Formula  Symmetry  System  Theory  Remark  Result
PdSi (palladium monosilicide)  #62  0.2 at.% Pd-rich  RPBE + dilute-defect thermodynamics  the same calculation in r2SCAN missed its lab check on diffusion in compounds; a lower path may exist  effective activation energy at 300 °C of diffusion by the Si antisite-vacancy pair, formation plus migration (along b) 5.23 eV; effective activation energy at 300 °C of diffusion by the divacancy, formation plus migration (along b) 2.11 eV
TiSi  Pnma  0.2 at.% excess Si  r2SCAN + dilute-defect thermodynamics  this method missed its lab check on diffusion in compounds; a lower path may exist  effective activation energy at 300 °C of diffusion by the Si antisite-vacancy pair, formation plus migration (along b) 2.63 eV
RuSi (ruthenium monosilicide)  #221  0.2 at.% Si-rich  PBEsol + dilute-defect thermodynamics  the same calculation in r2SCAN missed its lab check on diffusion in compounds; may depend on the cell's size  effective activation energy at 300 °C of diffusion by the Si antisite-vacancy pair, formation plus migration 3.72 eV
LuSi (lutetium monosilicide)  #63  0.2 at.% Si-rich  PBEsol + dilute-defect thermodynamics  the same calculation in r2SCAN missed its lab check on diffusion in compounds; a lower path may exist  effective activation energy at 300 °C of diffusion by the Si antisite-vacancy pair, formation plus migration (along c) 2.46 eV
Ti₅Si₃ (pentatitanium trisilicide)  #193  0.2 at.% Ti-rich  r2SCAN + dilute-defect thermodynamics  this method missed its lab check on diffusion in compounds; a lower path may exist; uses lower magnetic states in which it wasn't relaxed  effective activation energy at 300 °C of diffusion by the Si antisite-vacancy pair, formation plus migration (along c) 10.17 eV
Ta₂Si (ditantalum silicide)  #140  0.2 at.% Si-rich  PBEsol + dilute-defect thermodynamics  the same calculation in r2SCAN missed its lab check on diffusion in compounds; a lower path may exist  effective activation energy at 300 °C of diffusion by the Si antisite-vacancy pair, formation plus migration (along c) 4.56 eV
W₅Si₃ (pentatungsten trisilicide)  #140  0.2 at.% W-rich  r2SCAN + dilute-defect thermodynamics  this method missed its lab check on diffusion in compounds; a lower path may exist  effective activation energy at 300 °C of diffusion by the Si antisite-vacancy pair, formation plus migration (along c) 6.63 eV; effective activation energy at 300 °C of diffusion by the W antisite-vacancy pair, formation plus migration (along c) 3.98 eV; effective activation energy at 300 °C of diffusion by the W interstitial, formation plus migration (along c) 7.47 eV